Computed values

[self-consistent phonons (a learned potential corrected by r2SCAN+rVV10, on DFT's structure as the potential relaxed it when warm)] scandium indium selenide ScInSe₂ (space group R3̄m): SCPH stabilisation temperature with a machine-learned force field corrected to the r2SCAN level = 0.0 K, anharmonicity measure σ^A at 300 K without zero-point motion (SCPH, r2SCAN-corrected potential) = 0.29, static-limit frequency of the lowest-lying mode that doubles the unit cell, from SCPH at 300 K with a machine-learned potential corrected to the r2SCAN level = 28 cm-1, static frequency of the lowest Γ-point optical phonon at 300 K from SCPH with an r2SCAN-corrected potential = 47 cm-1, lowest optical phonon frequency at q = 0 in the static limit, if the mode is polar, at 300 K from SCPH with a machine-learned potential corrected to r2SCAN = 47 cm-1, SCPH lowest static phonon frequency of the superlattice at 300 K with an interatomic potential corrected to the r2SCAN level = 26 cm-1